{"formula": "wurtzite GaN", "case": "La_Ga, neutral, averaged over directions", "xc": "r2SCAN + T-matrix and Boltzmann transport", "remark": "this method missed its lab check", "lattice thermal conductivity at room temperature for a defect concentration of 1 × 10¹⁷ cm⁻³ [W/m·K]": 239, "phonon thermal conductivity at room temperature and a defect density of 1 × 10¹⁸ cm⁻³ [W/m·K]": 228, "phonon thermal conductivity at room temperature and a defect density of 1 × 10¹⁹ cm⁻³ [W/m·K]": 182, "phonon thermal conductivity at room temperature and a defect density of 1 × 10²⁰ cm⁻³ [W/m·K]": 91.1, "phonon heat conductivity for 1 × 10²¹ defects per cubic centimeter at room temperature [W/m·K]": 27.9}
{"formula": "cubic AlAs", "case": "B_As, charge -2, no free-carrier scattering, 1e20 defects/cm³", "xc": "PBEsol (partly with r2SCAN force constants) + T-matrix and Boltzmann transport", "remark": "the same calculation in r2SCAN missed its lab check on dopants that give free carriers", "lattice thermal conductivity κ_L at room temperature in the mass-only approximation for defect scattering [W/m·K]": 46.8}
{"formula": "periclase (MgO)", "case": "Ti_Mg, charge +2, no free-carrier scattering, 1e20 defects/cm³", "xc": "r2SCAN + T-matrix and Boltzmann transport", "remark": "this method missed its lab check on dopants that give free carriers; the defect's scattering is probably a little low", "phonon thermal conductivity at room temperature with defect-induced force-constant changes but no mass difference [W/m·K]": 46.4}
{"formula": "3C-SiC", "case": "Ru_Si, neutral, 1e20 defects/cm³", "xc": "HSE06 (partly with r2SCAN force constants) + T-matrix and Boltzmann transport", "remark": "the same calculation in r2SCAN missed its lab check; may not be converged in the phonon mesh; from a small supercell, whose images affect the defect strongly", "lattice thermal conductivity κ_L at room temperature in the mass-only approximation for defect scattering [W/m·K]": 231, "phonon thermal conductivity at room temperature with defect-induced force-constant changes but no mass difference [W/m·K]": 372}
{"formula": "diamond cubic Si", "sg": "Fd-3m", "case": "Bi on Si's site, charge +1, no free-carrier scattering", "xc": "r2SCAN + T-matrix and Boltzmann transport", "remark": "this method missed its lab check on dopants that give free carriers", "lattice thermal conductivity at room temperature for a defect concentration of 1 × 10¹⁷ cm⁻³ [W/m·K]": 163, "phonon thermal conductivity at room temperature and a defect density of 1 × 10¹⁸ cm⁻³ [W/m·K]": 152, "phonon thermal conductivity at room temperature and a defect density of 1 × 10¹⁹ cm⁻³ [W/m·K]": 120, "phonon thermal conductivity at room temperature and a defect density of 1 × 10²⁰ cm⁻³ [W/m·K]": 58.6}
{"formula": "zinc-blende BP", "sg": "F-43m", "case": "N_P, neutral, 1e20 defects/cm³", "xc": "HSE06 (partly with r2SCAN force constants) + T-matrix and Boltzmann transport", "remark": "the same calculation in r2SCAN missed its lab check", "κ_L (300 K, boundary MFP 20 nm) [W/m·K]": 31.1, "κ_L (300 K, boundary MFP 100 nm) [W/m·K]": 86.4, "κ_L (300 K, boundary MFP 1000 nm) [W/m·K]": 216}
{"formula": "argutite (GeO2)", "case": "vacancy on the Ge sublattice, charge -4, no free-carrier scattering, averaged over directions", "xc": "r2SCAN + T-matrix and Boltzmann transport", "remark": "this method missed its lab check on dopants that give free carriers; the defect's scattering is probably a little low; the change in the bonds probably reaches beyond the atoms calculated; a lower structure may have been missed; this charge state may not be the stable one", "lattice thermal conductivity at room temperature for a defect concentration of 1 × 10¹⁷ cm⁻³ [W/m·K]": 53.5, "phonon thermal conductivity at room temperature and a defect density of 1 × 10¹⁸ cm⁻³ [W/m·K]": 53.1, "phonon thermal conductivity at room temperature and a defect density of 1 × 10¹⁹ cm⁻³ [W/m·K]": 49.9, "phonon thermal conductivity at room temperature and a defect density of 1 × 10²⁰ cm⁻³ [W/m·K]": 34.7, "phonon heat conductivity for 1 × 10²¹ defects per cubic centimeter at room temperature [W/m·K]": 14.4}
{"formula": "monoclinic HfO2", "sg": "P21/c", "case": "W on Hf's site, charge +2, no free-carrier scattering, 1e20 defects/cm³, averaged over directions", "xc": "r2SCAN + T-matrix and Boltzmann transport", "remark": "this method missed its lab check on dopants that give free carriers; the change in the bonds probably reaches beyond the atoms calculated; the host's anharmonic force constants fit less well than usual", "lattice thermal conductivity κ_L at room temperature in the mass-only approximation for defect scattering [W/m·K]": 13.0}